Simulation summary

## PrI₂Cl (space group Cmcm)
HSE06 results
remark: 4f levels left out
calculated band gap energy Eg of the free-standing monolayer: 3.80 eV

## silicon diarsenide (space group C2/m)
HSE06 results
calculated band gap energy Eg of the free-standing monolayer: 1.72 eV

## ZrTiS6 (space group Pm)
HSE06 results
calculated band gap energy Eg of the free-standing monolayer: 1.50 eV

## AlSiSe (space group R3̄m)
r2SCAN+rVV10 results
calculated band gap energy Eg of the free-standing monolayer: 1.76 eV
calculated minimum direct band gap of the monolayer: 2.39 eV

## NiTeSe₄ (space group C2/m)
r2SCAN+rVV10 results
calculated band gap energy Eg of the free-standing monolayer: 0.00 eV

## PtGeSe4 (space group C2/m)
r2SCAN+rVV10 results
calculated band gap energy Eg of the free-standing monolayer: 0.94 eV
calculated minimum direct band gap of the monolayer: 1.25 eV
calculated monolayer band gap with spin-orbit coupling: 0.97 eV

## C₁₂H₈FeN₄S₂ (space group C2/c)
r2SCAN+rVV10 results
calculated band gap energy Eg of the free-standing monolayer: 1.24 eV
calculated minimum direct band gap of the monolayer: 1.24 eV

## Lu(OH)₂Cl (space group Pnma)
HSE06 results
calculated band gap energy Eg of the free-standing monolayer: 5.73 eV

## dibismuth tritelluride (space group Fmm2)
HSE06 results
calculated band gap energy Eg of the free-standing monolayer: 1.34 eV

## ScAlTe₃ (space group Ama2)
HSE06 results
calculated band gap energy Eg of the free-standing monolayer: 1.41 eV

## cobalt dibromide (space group P3̄m1)
HSE06 results
calculated band gap energy Eg of the free-standing monolayer: 3.53 eV

## C₁₁H₁₁NO₅Zn (space group P2₁)
r2SCAN+rVV10 results
calculated band gap energy Eg of the free-standing monolayer: 4.12 eV
calculated minimum direct band gap of the monolayer: 4.13 eV

## CoMoTeO₆ (space group P2₁2₁2)
r2SCAN+U+rVV10 results
calculated band gap energy Eg of the free-standing monolayer: 2.82 eV
calculated minimum direct band gap of the monolayer: 3.11 eV
calculated monolayer band gap with spin-orbit coupling: 2.81 eV

## tantalum(IV) selenide (space group P6₃mc)
r2SCAN+rVV10 results
calculated band gap energy Eg of the free-standing monolayer: 0.00 eV

## CrGeTe3 (space group R-3)
HSE06 results
calculated band gap energy Eg of the free-standing monolayer: 1.03 eV

## Sr(ClO2)2 (space group Ccce)
HSE06 results
calculated band gap energy Eg of the free-standing monolayer: 4.69 eV

## Nb3TeI4Cl3 (space group P3m1)
HSE06 results
calculated band gap energy Eg of the free-standing monolayer: 1.68 eV

## tin monotelluride (space group Pnma)
HSE06 results
calculated band gap energy Eg of the free-standing monolayer: 1.11 eV

## PaOBr (space group C2/m)
r2SCAN+rVV10 results
calculated band gap energy Eg of the free-standing monolayer: 0.28 eV
calculated minimum direct band gap of the monolayer: 0.32 eV
calculated monolayer band gap with spin-orbit coupling: 0.24 eV

## InHCl4 (space group C2/c)
HSE06 results
remark: The exfoliation energy lies outside the usual range, so it may be wrong
calculated band gap energy Eg of the free-standing monolayer: 5.22 eV

## BiCu₃O₂(SeO₃)₂I (space group Pmmn)
HSE06 results
calculated band gap energy Eg of the free-standing monolayer: 2.37 eV

## elemental phosphorus (space group R3̄m)
HSE06 results
calculated band gap energy Eg of the free-standing monolayer: 2.70 eV

## silicon(IV) sulfide (space group P3̄m1)
HSE06 results
calculated band gap energy Eg of the free-standing monolayer: 2.28 eV

## Mn2IBr3 (space group P-3m1)
HSE06 results
calculated band gap energy Eg of the free-standing monolayer: 3.63 eV

## La₂CdCl₈ (space group C2/m)
HSE06 results
calculated band gap energy Eg of the free-standing monolayer: 5.31 eV

## C₂H₆Ag₂N₁₂ (space group C2/c)
HSE06 results
calculated band gap energy Eg of the free-standing monolayer: 1.98 eV

## Gd₂Sc₂BI₅ (space group C2/m)
r2SCAN+rVV10 results
calculated band gap energy Eg of the free-standing monolayer: 0.25 eV
calculated minimum direct band gap of the monolayer: 0.36 eV
calculated monolayer band gap with spin-orbit coupling: 0.25 eV

## hafnium trisulphide (space group P2₁/m)
r2SCAN+rVV10 results
calculated band gap energy Eg of the free-standing monolayer: 1.47 eV
calculated minimum direct band gap of the monolayer: 1.49 eV
calculated monolayer band gap with spin-orbit coupling: 1.47 eV

## elemental antimony (space group R3̄m)
r2SCAN+rVV10 results
calculated band gap energy Eg of the free-standing monolayer: 1.51 eV
calculated minimum direct band gap of the monolayer: 2.09 eV
calculated monolayer band gap with spin-orbit coupling: 1.23 eV

## aluminium monotelluride (space group P3̄m1)
HSE06 results
calculated band gap energy Eg of the free-standing monolayer: 2.75 eV

## stannous sulfide (space group P4/nmm)
HSE06 results
calculated band gap energy Eg of the free-standing monolayer: 2.08 eV

## Sb₂OTe₂ (space group C2/m)
HSE06 results
calculated band gap energy Eg of the free-standing monolayer: 1.40 eV